Computed values

Compound & Symmetry & Case & Functional & Remark & Result \\
\hline
Si: the Si(001) surface with 2 Sn and 1 H added, structure ffece4 & - & - & PBEsol & - & relative energy (starting structure = 0) -0.19 eV \\
PbYF7 & P21 & - & r2SCAN & - & mean atomic volume 15.5 A^3/atom \\
(110) CuHf$_2$Sb$_3$ surface & P$\bar{4}$m2 & same orientation, cut at a different position & PBE & - & E$_{surf}$ 0.96 J/m2 \\
NiCaGe & Pnma & - & r2SCAN & - & ρ 5.33 g/cc; energy above the convex hull of competing phases 47 meV/atom; cohesion energy 4.08 eV atom⁻¹; D(E$_F$) 0.63 per eV per atom \\
magnesium-doped GaP with a dopant concentration of 10^16.9 cm⁻³, annealed at 550 °C after growth at 720 °C, an anion share of 0.5 and a hydrogen partial pressure of 10^−1 bar & - & - & HSE (33% exact exchange) defect energies in mass action & - & decimal logarithm of the hole number density per cubic centimetre 16.88 \\
LiMg5TaO8 & Immm & - & r2SCAN & - & total magnetic moment per atom 0.00 Bohr magnetons per atom \\
Zn$_2$Cd$_2$KP$_3$ & R$\bar{3}$m & - & HSE06 & - & calculated minimum direct band gap 1.06 eV \\
Al$_3$Mo & P6$_3$/mmc & - & r2SCAN & - & ρ 4.43 g/cc; cohesion energy 4.10 eV atom⁻¹; D(E$_F$) 0.606 per eV per atom \\
NaTaTe2 & P63/mmc & - & r2SCAN & - & mean atomic volume 25.2 A^3/atom \\
BiGa$_3$Hf$_2$ & Cmcm & - & r2SCAN & - & ΔE$_f$ -0.40 eV atom⁻¹ \\
HfBiF$_7$ & P4$_2$nm & - & r2SCAN & - & ρ 5.84 g/cc; energy above the convex hull of competing phases 36 meV/atom; cohesion energy 5.03 eV atom⁻¹ \\
Ni$_2$NbSi$_2$ & I4/mmm & - & r2SCAN & - & total magnetic moment per atom 0.00 Bohr magnetons per atom \\
Bi$_2$GaNi$_3$ & R$\bar{3}$m & - & r2SCAN & - & ΔE$_f$ -0.05 eV atom⁻¹ \\
−2.4%-strained GaN with In in channel plane 3, separated from the TiC overlayer by 13 ML of AlN & - & - & PBE & planes in order from the GaN & sheet carrier density n$_s$ 16.7 10¹²/cm²; average potential barrier height 2.42 eV; minimum nitride-plane buckling 0.61 Å; depth of the electron gas 6.00 Å; subband energy separation 1.15 eV \\
(101) CuBaLiGe surface & P2$_1$/m & - & PBE & - & E$_{surf}$ 0.55 J/m2 \\
TiN: the TiN(001) surface with 2 O and 1 H added, and 1 N removed, structure bc19de & - & - & PBEsol & - & relative energy (starting structure = 0) 0.30 eV \\